First-principles data

[r2SCAN+rVV10] dried amorphous SiO₂ surface exposing strained Si sites (free OH density 1.4 nm⁻²), reaction SiH3Cl → SiH3* + Cl*, 1.45 nm² cell (remark: this method missed its lab check on barriers; one patch of a glass that a learned potential made; the slab has a lower form): ΔE‡ (from the adsorbed state) = 0.63 eV, transition-state energy relative to the separated reactants = 0.14 eV
[HSE06-D3(BJ)//r2SCAN+rVV10] (0001) surface of β-Si₃N₄ terminated by NH₂ (6.0 nm⁻²) and NH (6.0 nm⁻²), etch step (*N)2(*NH)SiH + HF(g) + H2O(g) → (*N)2(*NH)SiF + H2(g) + H2O(g) (HF replacing H, with H2O as the proton's relay), 1.50 nm² cell (remark: r2SCAN+rVV10 missed its lab check on barriers; a higher saddle may lie on the way): intrinsic activation barrier (referenced to the adsorbed reactants) = 2.11 eV, transition-state energy relative to the separated reactants = 0.87 eV, activation energy of the reverse reaction starting from the adsorbed products = 2.79 eV
[HSE06-D3(BJ)//r2SCAN+rVV10] Cl-covered Si(001)-2×1 with rebonded SB steps, reaction GeH4(g) + Cl* → H* + GeH3Cl(g) (exchange with a surface group; the two bonds swap partners) at a surface Si atom that is rebonded to a step, 4.73 nm² cell (remark: not checked against measurements): transition-state energy relative to the adsorbed state = 1.64 eV, transition-state energy relative to the separated reactants = 1.31 eV, reverse reaction barrier relative to the adsorbed product state = 1.30 eV, overall barrier height, largest energy difference between any state and a later, higher one, counting desorption = 1.64 eV
[rev-vdW-DF2//r2SCAN+rVV10] clean Si(001)-(2×1), reaction SiH2Cl2(g) → SiHCl2* + H* (dissociative adsorption) at neighbouring atoms of two dimers in one row (bare Ge and bare Ge), 2.36 nm² cell (remark: r2SCAN+rVV10 missed its lab check on barriers; a state with two lone dangling bonds may have a lower, spin-polarized form): transition-state energy relative to the adsorbed state = 0.49 eV, transition-state energy relative to the separated reactants = 0.05 eV, reverse reaction barrier = 1.25 eV, overall energy barrier (largest rise from any state to a later one) = 0.49 eV